Simulation summary

Within r2SCAN, GdCuGe in P6_3/mmc, No. 194 is found to have a density of 8.29 g/cm³, a formation energy with respect to competing phases of -63 meV/atom, a crystal binding energy relative to isolated atoms of 4.65 eV atom⁻¹ and a N(EF) of 0.23 per eV per atom. Within PBE force theorem, Zr2FeAl3 in Pmna, No. 53 (transition: Néel) is found to have a force-theorem Weiss temperature of -172 K, a magnon bandwidth W (force theorem) of 118 meV and a force-theorem magnon velocity of 32.3 km s⁻¹. Within HSE06, KFe3O6·2H2O in P1, No. 1 is found to have a Heyd–Scuseria–Ernzerhof (HSE06) energy gap Eg of 1.82 eV. Na2SiH6 in Fm-3m, No. 225 was studied in HSE06, where its theoretical band-gap energy equals 2.53 eV. RbCdICl2 in P4/mbm, No. 127 was studied in r2SCAN, where its net magnetic moment μ equals 0.00 Bohr magnetons per atom. Within r2SCAN+rVV10, Tl2HfCl2F4 in I4/mmm is found to have a net magnetic moment μ of 0.00 Bohr magnetons per atom. KPbBi in Pnma was studied in r2SCAN+rVV10, where its cell volume per atom equals 36.7 Å³ per atom. KNbS2 in P6_3/mmc, No. 194 was studied in HSE06+D3, where its theoretical band-gap energy equals 1.47 eV. MgZn2Be2Se5 in P1, No. 1 was studied in r2SCANh, where its net magnetic moment μ equals 0.00 Bohr magnetons per atom. Within r2SCAN, Sc2Hf5O13 in P1, No. 1 is found to have a cell volume per atom of 11.3 Å³ per atom. KVBr3 in P6_3/m, No. 176 was studied in r2SCAN, where its formation energy per atom equals -1.58 eV atom⁻¹. Within r2SCAN, Sr2CuGa2O7 in P-42_1m, No. 113 is found to have a cell volume per atom of 14.6 Å³ per atom.